formula, space group, system, functional, result, experiment
CdTlSbS3, "Pmn2_1, orthorhombic", temperature: 300, HSE06, "lattice thermal conductivity along the c axis at 300 K (BTE, HSE06) 0.41 W/(m K)", -
rutile SnO2, "P4_2/mnm, tetragonal", "temperature: 300, grain: 20", HSE06, "lattice thermal conductivity along the c axis at 300 K (BTE, HSE06) 61.27 W/(m K)", "thermal conductivity 51.4 W/(m K) (tetragonal, single crystal, along c, 298 K, laser flash)"
wurtzite ZnS, -, temperature: 300, HSE06, "lattice thermal conductivity along the c axis at 300 K (BTE, HSE06) 36.64 W/(m K); HSE06 isotope effect P = κ_pure/κ_nat − 1 on the lattice thermal conductivity at 300 K 9.1 %", "ZnS (zincblende, F-43m): thermal conductivity 26.4 W/(m K) (273 K, mineral)"
PtNa2O2, "Immm, orthorhombic", temperature: 300, HSE06, "lattice thermal conductivity along the c axis at 300 K (BTE, HSE06) 7.12 W/(m K)", -
Hf4Ni4YCsTe10, "Cm, monoclinic", temperature: 300, HSE06, "lattice thermal conductivity along the c axis at 300 K (BTE, HSE06) 0.09 W/(m K)", -
NiAs-type MgTe, -, temperature: 300, HSE06, "lattice thermal conductivity along the c axis at 300 K (BTE, HSE06) 3.28 W/(m K)", -
Ti4O5N2, P-1, temperature: 300, HSE06, "lattice thermal conductivity along the c axis at 300 K (BTE, HSE06) 3.10 W/(m K)", -
wurtzite GaP, P63mc, temperature: 300, HSE06, "lattice thermal conductivity along the c axis at 300 K (BTE, HSE06) 109.38 W/(m K)", "GaP (F-43m): thermal conductivity 1.09 W/(cm K), or 109 W/(m K) (290 K, transient method)"
BeCoFeV, "F-43m, cubic", temperature: 300, HSE06, "lattice thermal conductivity along the c axis at 300 K (BTE, HSE06) 83.17 W/(m K)", -
Tl2LuSc5Te10, Pm, temperature: 300, HSE06, "lattice thermal conductivity along the c axis at 300 K (BTE, HSE06) 0.22 W/(m K)", -
Nb2TaNa3O6, "P-6m2, hexagonal", temperature: 300, HSE06, "lattice thermal conductivity along the c axis at 300 K (BTE, HSE06) 3.86 W/(m K)", -
Ga2SiS, "I-42d, tetragonal", temperature: 300, HSE06, "lattice thermal conductivity along the c axis at 300 K (BTE, HSE06) 12.98 W/(m K)", -
orthorhombic Pb2Sb2O7, "Ima2, orthorhombic", temperature: 300, HSE06, "lattice thermal conductivity along the c axis at 300 K (BTE, HSE06) 1.64 W/(m K)", -
LuLa3BaSi3O13, "P6_3, hexagonal", temperature: 300, HSE06, "lattice thermal conductivity along the c axis at 300 K (BTE, HSE06) 2.35 W/(m K)", -
NbMg2O2F3, "Pmn2_1, orthorhombic", temperature: 300, HSE06, "lattice thermal conductivity along the c axis at 300 K (BTE, HSE06) 10.00 W/(m K)", -
Al2MgSiN4, "Pmn2_1, orthorhombic", temperature: 300, HSE06, "lattice thermal conductivity along the c axis at 300 K (BTE, HSE06) 107.69 W/(m K)", -
behierite (TaBO4), -, temperature: 300, HSE06, "lattice thermal conductivity along the c axis at 300 K (BTE, HSE06) 55.58 W/(m K)", -
Pt4BeS5, "I-4m2, tetragonal", temperature: 300, HSE06, "lattice thermal conductivity along the c axis at 300 K (BTE, HSE06) 28.54 W/(m K)", -
chalcopyrite InCuS2, "I-42d, tetragonal", temperature: 300, HSE06, "lattice thermal conductivity along the c axis at 300 K (BTE, HSE06) 9.53 W/(m K)", "thermal conductivity 0.037 W/(cm K), or 3.7 W/(m K) (chalcopyrite)"
Li3Be3As2P, P4/nmm, temperature: 300, HSE06, "lattice thermal conductivity along the c axis at 300 K (BTE, HSE06) 2.32 W/(m K)", -
Li2GeV2O8, P-4, temperature: 300, HSE06, "lattice thermal conductivity along the c axis at 300 K (BTE, HSE06) 1.97 W/(m K)", -
SiB4O8, "C2, monoclinic", temperature: 300, HSE06, "lattice thermal conductivity along the c axis at 300 K (BTE, HSE06) 49.72 W/(m K)", -
Al2MgSiP4, "Pmn2_1, orthorhombic", "temperature: 300, grain: 20", HSE06, "lattice thermal conductivity along the c axis at 300 K (BTE, HSE06) 34.99 W/(m K)", -
3C-SiC, "F-43m, cubic", temperature: 300, HSE06, "lattice thermal conductivity along the c axis at 300 K (BTE, HSE06) 529.86 W/(m K)", thermal conductivity 4.9 W/(cm K) (β)
CsRbHfO3, Pnma, temperature: 300, HSE06, "lattice thermal conductivity along the c axis at 300 K (BTE, HSE06) 0.72 W/(m K)", -
LaZnSiH, P3m1, temperature: 300, HSE06, "lattice thermal conductivity along the c axis at 300 K (BTE, HSE06) 6.47 W/(m K)", -
Al3CuSiAs4Se, "P1, triclinic", temperature: 300, HSE06, "lattice thermal conductivity along the c axis at 300 K (BTE, HSE06) 11.49 W/(m K)", -
Be2PN3, "Imm2, orthorhombic", temperature: 300, HSE06, "lattice thermal conductivity along the c axis at 300 K (BTE, HSE06) 148.68 W/(m K)", -
Y3TbO6, "Ia-3, cubic", temperature: 300, HSE06, "lattice thermal conductivity along the c axis at 300 K (BTE, HSE06) 10.28 W/(m K)", -
Ti2Al2GeO9, "C2/c, monoclinic", temperature: 300, HSE06, "lattice thermal conductivity along the c axis at 300 K (BTE, HSE06) 6.20 W/(m K)", -
Cu6Na4O5, "P31c, trigonal", temperature: 300, HSE06, "lattice thermal conductivity along the c axis at 300 K (BTE, HSE06) 1.00 W/(m K)", -
CSe2, "I-42d, tetragonal", temperature: 300, HSE06, "lattice thermal conductivity along the c axis at 300 K (BTE, HSE06) 12.71 W/(m K); HSE06 isotope effect P = κ_pure/κ_nat − 1 on the lattice thermal conductivity at 300 K 5.4 %", -